Simulation summary

MgS4SeZn4 in Imm2, #44; PET-OMat-S (machine-learned potential); volume 21.4 Å³/atom
Ga2In2S3Se in Cm, #8; HISS; calculated bandgap 2.24 eV
HgSnYb in P63mc, #186, -1% biaxial strain parallel to (0001); MACE-MPA-0 (machine-learned potential); ΔE vs. the undeformed cell 2.241 meV per atom; half-trace of the in-plane stress tensor (compression negative) -1.412 GPa
BaNaMg2In2 in P-3m1, on the lattice of BaCaMg2In2; DFT (r2SCAN); mean nearest-neighbour (NN) spacing 3.155 Å; average distance from the Na site to its 12 nearest neighbors 3.342 Å
CaYCuS3 in C2/m; DFT (PBEsol) (remark: without LO-TO splitting); highest-frequency Γ mode without LO–TO splitting 308 cm-1
Ba3La4O9 in R-3, #148; DFT (PBEsol); B0 96 GPa
Br3Ga2H2I in P3m1, #156; rVV10; density of states within about 0.2 eV of the Fermi energy 0.540 states/eV per atom
AuBeLiZr in F-43m, #216; SCAN+rVV10; effective mass of electrons 1.03 m_e
AgBr4Cs3 in Pm-3m, #221; PET-OMAD-S (machine-learned potential); B0 16 GPa
Cl4InOOs in C2/m, #12; rVV10; calculated bandgap 0.00 eV
Hf2MgO5 in Cmcm, #63; DFT (r2SCAN); average high-frequency dielectric constant 3.561; n_avg (long-wavelength limit, mean over directions) 1.887
rhombohedral FeLaO3, uniaxial strain ε = -1% along [0001]; DFT (r2SCAN) (remark: doubtful: the average over energy may be far from the value at the Fermi level itself, and can even change the other way); density of states within about 0.2 eV of the Fermi energy 0.191 states/eV per atom
Ca2CsRbSb2 in P4mm, #99; hybrid DFT (HSE06); calculated minimum direct band gap 2.280 eV
CdTe5Zn4 in R3m, #160; HISS; calculated minimum direct band gap 2.260 eV; directional harmonic mean hole mass ⟨1/mh*⟩⁻¹ 0.315 m_e
Cd3Zn2Se2S2Te in Imm2; DFT (r2SCAN); effective mass of electrons 0.12 m_e
TaWMo2 in Cmmm; PET-OMat-S (machine-learned potential); enthalpy of formation -0.07 eV per atom